| compound | case | functional | remark | result |
|---|---|---|---|---|
| (101) face of α-cristobalite SiO₂ carrying 4.9 OCH₃ per nm² | etch step (*O)3Si(OCH3) + H2O(g) → (*O)3Si(OH) + CH3OH(g) (H2O replacing OCH3), 1.63 nm² surface cell | transition-state theory on HSE06-D3(BJ)//r2SCAN+rVV10 with a CCSD(T) cluster correction | r2SCAN+rVV10 missed its lab check on barriers | log10 of the reaction rate per free site in s⁻¹ from the gas phase at 1 Torr and 25 °C -19.9; log10 of the reaction rate per free site in s⁻¹ from the gas phase at 1 Torr and 250 °C -10.6; log10 of the reaction rate per free site in s⁻¹ from the gas phase at 1 Torr and 600 °C -5.6; base-10 logarithm of the first-order rate constant in s⁻¹ for reaction of the adsorbed reactant at 25 °C -16.3; base-10 logarithm of the first-order rate constant in s⁻¹ for reaction of the adsorbed reactant at 250 °C -4.6; base-10 logarithm of the first-order rate constant in s⁻¹ for reaction of the adsorbed reactant at 600 °C 1.5 |
| Ge(111), with one H on each top Ge atom | etch step (*Ge)SiH3 + HCl(g) → *GeH + SiH3Cl(g) (HCl breaking the last Si-Ge back bond), 1.25 nm² cell | transition-state theory on HSE06-D3(BJ)//r2SCAN+rVV10 with a CCSD(T) cluster correction | r2SCAN+rVV10 missed its lab check on barriers | log10 of the reaction rate per free site in s⁻¹ from the gas phase at 1 Torr and 25 °C -22.8; log10 of the reaction rate per free site in s⁻¹ from the gas phase at 1 Torr and 250 °C -12.1; log10 of the reaction rate per free site in s⁻¹ from the gas phase at 1 Torr and 600 °C -6.3; base-10 logarithm of the first-order rate constant in s⁻¹ for reaction of the adsorbed reactant at 25 °C -16.4; base-10 logarithm of the first-order rate constant in s⁻¹ for reaction of the adsorbed reactant at 250 °C -4.7 |
| β-Si₃N₄(101̄0) with 4.5 × 10¹⁴ NH₂/cm² and 4.5 × 10¹⁴ NH/cm² | etch step (*N)3SiF + HCl(g) → (*N)2SiClF + *NH (HCl breaking the Si-N back bond), 1.32 nm² surface cell | transition-state theory on HSE06-D3(BJ)//r2SCAN+rVV10 with a ωB97M-V cluster correction | r2SCAN+rVV10 missed its lab check on barriers; a higher saddle may lie on the way | log10 of the reaction rate per free site in s⁻¹ from the gas phase at 1 Torr and 600 °C -4.0 |